Relaxed structures from a DFT study of these cases:
- an O vacancy near the interface of monoclinic HfO2(001) on amorphous SiO2
- an O vacancy with added N near the interface of monoclinic HfO2(001) on amorphous SiO2

They can include metastable forms and reference structures, such as a clean host or a free molecule. Learned potentials proposed many of the starting structures, and made any amorphous part.

A periodic cell (Hf50NO177Si39, charge +5), relaxed in r2SCAN:
267
Lattice="11.4649 0 0 0.1224 11.5557 0 0 0 26.6217" pbc="T T T"
O 10.479 1.823 0.032
O 2.865 8.641 0.049
O 7.928 8.846 0.091
O 3.454 11.316 0.053
O 6.075 4.121 0.221
O 1.17 6.73 0.154
O 0.555 9.297 0.426
O 7.424 0.284 0.549
O 2.764 2.274 0.472
O 9.64 5.24 0.529
Hf 5.634 11.391 0.637
O 5.413 6.96 0.728
Hf 3.489 6.773 0.945
Hf 9.971 8.989 0.931
Hf 0.757 2.221 1.15
Hf 7.709 4.487 1.151
Hf 9.128 0.779 1.333
Hf 4.648 3.163 1.343
Hf 0.1 5.554 1.526
Hf 2.377 10.092 1.495
Hf 6.796 7.969 1.62
O 1.164 0.302 1.734
O 8.252 2.675 1.725
O 3.567 4.879 1.714
O 5.825 9.713 1.84
O 10.62 7.341 1.969
O 5.432 1.424 2.318
O 7.718 6.141 2.399
O 10.096 10.674 2.352
O 0.874 3.757 2.491
O 3.259 8.34 2.52
O 10.771 1.729 2.681
O 8.577 8.647 2.696
O 3.821 10.944 2.744
O 6.259 4.008 2.759
O 1.659 6.265 2.764
O 8.101 0.543 3.217
O 3.493 2.825 3.187
O 10.306 5.106 3.198
O 1.2 9.713 3.207
O 5.859 7.562 3.444
Hf 7.095 2.269 3.619
Hf 2.578 4.599 3.641
Hf 0.297 11.534 3.594
Hf 9.468 6.951 3.661
Hf 4.809 9.331 3.697
Hf 3.93 1.031 3.982
Hf 8.631 10.298 4.041
Hf 10.813 3.334 4.086
Hf 6.288 5.667 4.101
Hf 1.732 7.921 4.065
O 1.895 0.748 4.39
O 4.285 5.369 4.432
O 6.62 10.021 4.428
O 8.807 3.007 4.464
O 11.191 7.551 4.535
O 5.82 1.301 5.002
O 10.504 10.544 5.012
O 1.26 3.613 5.056
O 8.175 5.917 5.061
O 3.6 8.232 5.109
O 11.105 1.465 5.306
O 4.335 10.709 5.322
O 6.552 3.768 5.357
O 2.014 6.054 5.369
O 8.917 8.376 5.372
O 3.546 2.043 5.859
O 10.444 4.369 5.903
O 1.32 8.988 5.87
O 8.236 11.324 5.886
O 5.916 6.584 6.003
Hf 1.553 1.73 6.228
Hf 6.243 10.963 6.247
Hf 8.438 4.047 6.283
Hf 3.894 6.328 6.295
Hf 10.822 8.609 6.29
Hf 9.855 0.443 6.644
Hf 5.263 2.734 6.662
Hf 0.721 5.029 6.702
Hf 7.647 7.336 6.723
Hf 3.066 9.646 6.675
O 4.307 4.513 7.116
O 6.666 9.12 7.068
O 2.115 11.455 7.055
O 8.945 2.267 7.166
O 11.238 6.814 7.181
O 10.811 10.293 7.625
O 6.165 1.05 7.659
O 1.585 3.339 7.68
O 8.503 5.651 7.713
O 3.949 7.944 7.706
O 0.043 1.27 7.944
O 4.732 10.518 7.932
O 6.943 3.615 8
O 2.379 5.893 7.99
O 9.319 8.179 8.091
O 1.933 9.273 8.448
O 8.745 0.109 8.482
O 4.185 2.399 8.5
O 11.062 4.648 8.579
O 6.584 7.026 8.645
Hf 1.077 11.104 8.829
Hf 7.831 1.899 8.903
Hf 3.231 4.168 8.919
Hf 5.601 8.793 8.872
Hf 10.175 6.438 8.983
Hf 9.336 9.906 9.219
Hf 4.666 0.603 9.26
Hf 0.072 2.84 9.341
Hf 2.447 7.504 9.3
Hf 6.973 5.191 9.361
O 7.388 9.499 9.646
O 2.687 0.181 9.717
O 4.975 4.925 9.822
O 0.446 7.122 9.823
O 9.536 2.387 9.991
O 11.183 10.025 10.206
O 6.55 0.86 10.287
O 1.904 3.138 10.282
O 8.844 5.344 10.303
O 4.318 7.746 10.315
O 0.417 0.903 10.541
O 5.111 10.204 10.546
O 7.194 3.345 10.622
O 2.689 5.615 10.629
O 4.257 1.7 11.036
O 2.025 8.876 11
O 9.662 7.701 11.084
O 8.928 11.007 11.139
O 11.129 3.893 11.233
Hf 7.029 10.435 11.424
Hf 2.303 1.184 11.54
Hf 9.101 3.764 11.502
O 6.615 6.141 11.547
Hf 4.601 5.939 11.578
Hf 0.135 8.252 11.568
Hf 3.697 9.396 11.799
Hf 10.774 11.33 11.82
Hf 5.982 2.184 11.868
Hf 1.431 4.549 11.972
Hf 8.203 7.104 12.415
O 7.138 8.77 12.391
O 3.225 11.17 12.408
O 4.999 4.004 12.505
O 1.215 6.92 12.693
O 2.501 2.943 12.777
O 10.975 9.68 12.768
O 6.092 0.154 12.866
O 3.828 7.673 12.917
O 7.847 2.488 13.026
O 0.689 0.578 13.065
O 9.383 5.102 13.088
O 3.146 5.355 13.253
Si 3.85 3.441 13.587
Si 2.567 6.857 13.625
O 4.727 1.954 13.687
O 0.502 4.686 13.719
N 9.103 0.378 13.819
O 10.14 2.862 14.025
O 8.511 11.04 14.071
Si 10.477 4.497 14.213
O 1.705 9.783 14.225
Si 5.321 0.535 14.264
O 8.519 7.269 14.342
Si 8.732 2.185 14.366
Si 1.066 11.303 14.44
O 4.456 11.035 14.933
O 3.654 3.665 15.134
O 2.346 7.401 15.12
O 11.111 11.146 15.238
O 1.998 0.498 15.407
O 6.427 0.855 15.364
Si 1.841 8.873 15.596
O 10.292 4.823 15.76
O 9.292 9.29 15.791
O 8.239 2.419 15.863
Si 8.593 7.81 15.865
Si 3.335 11.221 16.12
O 0.386 8.839 16.276
Si 10.666 9.954 16.295
O 7.122 7.903 16.498
O 2.865 9.72 16.526
Si 6.814 1.89 16.551
O 5.789 3.121 16.617
Si 4.324 3.845 16.589
O 4.442 5.436 16.724
O 9.45 6.915 16.907
Si 10.449 5.671 17.146
O 3.728 0.562 17.342
O 0.49 6.23 17.378
O 3.326 3.165 17.646
O 4.815 7.926 17.621
O 10.471 10.618 17.719
Si 6.34 8.466 17.799
O 6.544 10.068 17.752
O 6.985 1.103 17.923
Si 4.319 6.427 17.997
Si 3.132 1.721 18.352
O 10.116 4.768 18.459
O 2.82 6.447 18.54
O 1.583 1.432 18.687
Si 1.248 6.577 18.78
Si 7.006 11.247 18.764
O 5.322 5.785 19.087
O 6.852 7.897 19.245
O 0.937 8.075 19.277
Si 10.07 10.921 19.257
O 8.468 10.987 19.391
O 10.653 0.751 19.654
O 4.028 1.72 19.673
Si 0.541 1.579 19.939
Si 10.907 4.554 19.893
O 0.692 5.582 19.918
O 5.871 11.281 19.9
Si 6.362 6.566 20.045
O 0.078 3.099 20.063
O 10.665 9.767 20.211
O 7.615 5.62 20.372
Si 0.655 9.101 20.47
O 1.846 10.216 20.457
Si 4.838 0.782 20.709
O 9.939 4.813 21.157
O 1.282 1.071 21.301
O 5.541 6.845 21.434
O 5.911 1.712 21.466
O 3.722 0.031 21.635
Si 8.431 5.043 21.643
Si 2.249 11.272 21.639
O 5.229 4.206 21.879
O 0.615 8.469 21.97
O 7.761 3.631 22.137
Si 6.264 3.028 22.308
Si 5.052 5.705 22.474
O 8.357 6.166 22.837
O 3.557 5.852 23.03
O 1.732 10.595 23.046
Si 0.772 9.294 23.351
O 5.971 5.771 23.819
O 6.034 2.535 23.852
O 10.798 9.745 23.938
Si 7.346 6.542 24.049
O 10.134 0.657 24.264
O 11.278 2.949 24.341
O 1.641 4.785 24.273
O 7.056 8.106 24.296
O 8.283 10.352 24.434
O 3.532 1.419 24.548
Si 3.175 5.197 24.46
O 1.35 8.334 24.522
O 10.608 5.432 24.724
Si 9.811 10.723 24.726
Si 4.786 2.458 24.836
O 4.043 3.889 24.89
Si 0.3 4.347 24.99
Si 11.091 1.582 25.128
Si 7.27 9.389 25.254
O 8.036 5.968 25.433
O 1.116 1.037 25.638
O 3.385 6.215 25.673
O 5.955 10.21 25.684
Si 9.623 6.148 25.77
Si 2.745 1.074 25.922
O 10.085 7.661 25.987
Si 1.379 8.21 26.114
O 5.201 1.845 26.319
O 9.925 10.749 26.372
O 0.538 4.077 26.606
